crystal & system & theory & remark & result \\
\hline
gaseous AlFCl & name: chlorofluoroaluminium & ωB97X-D3(BJ) & - & Al Hirshfeld charge 0.51 e; F Hirshfeld charge -0.30 e; Cl Hirshfeld charge -0.20 e; Hirshfeld N$_α$ − N$_β$ for the Al atom 0.83; Hirshfeld N$_α$ − N$_β$ for the F atom 0.06; Hirshfeld N$_α$ − N$_β$ for the Cl atom 0.11 \\
gaseous Al(OH)3⁻ & doublet, anion of: trihydroxoaluminium & ωB97X-D3(BJ) & the ion is at best metastable & Al Hirshfeld charge 0.10 e; lowest Hirshfeld group charge among the hydroxyl ligands -0.38 e; maximum Hirshfeld group charge q(OH) of an individual hydroxo ligand -0.36 e; Hirshfeld N$_α$ − N$_β$ for the Al atom 0.77; min. Hirshfeld spin pop. per OH ligand 0.06; highest Hirshfeld spin population ρ$_{spin}$ on a single OH ligand 0.10 \\
gaseous AlHEt & name: ethylhydridoaluminium & ωB97X-D3(BJ) & - & Al Hirshfeld charge 0.35 e; net Hirshfeld charge on the single-atom hydrogen ligand of the central aluminum -0.17 e; Hirshfeld charge of the ethyl ligand -0.18 e; Hirshfeld N$_α$ − N$_β$ for the Al atom 0.79; integrated spin density on the monoatomic H ligand of the central Al (Hirshfeld partitioning) 0.08; Hirshfeld spin pop. on Et 0.13 \\
gaseous AlH & name: aluminium monohydride & ωB97X-D3(BJ) & - & Al Hirshfeld charge 0.22 e; H Hirshfeld charge -0.22 e \\
gaseous AlCl(NMe2)⁻ & singlet, anion of: chloro(dimethylamido)aluminium & ωB97X-D3(BJ) & - & Al Hirshfeld charge -0.13 e; Cl Hirshfeld charge -0.42 e; Hirshfeld partial charge of the N(CH3)2 ligand -0.45 e \\
gaseous AlCl2(dmp)⁻ & doublet, anion of: dichloro(3-dimethylaminopropyl)aluminium & ωB97X-D3(BJ) & the ion is at best metastable & Al Hirshfeld charge 0.13 e; least positive chlorine partial atomic charge (Hirshfeld) -0.41 e; most positive Cl net atomic charge by Hirshfeld partitioning -0.35 e; Hirshfeld charge on the 3-dimethylaminopropyl ligand -0.36 e; Hirshfeld N$_α$ − N$_β$ for the Al atom 0.67; minimum Cl atomic spin population (Hirshfeld) 0.05 \\
gaseous AlMe(O2CH)⁻ & singlet, rearranged, anion of: (formato)(methyl)aluminium & ωB97X-D3(BJ) & - & Al Hirshfeld charge -0.08 e \\
gaseous AlHPh⁺ & singlet, cation of: hydrido(phenyl)aluminium & ωB97X-D3(BJ) & - & Al Hirshfeld charge 0.94 e; net Hirshfeld charge on the single-atom hydrogen ligand of the central aluminum -0.06 e; Hirshfeld charge on the phenyl ligand 0.12 e \\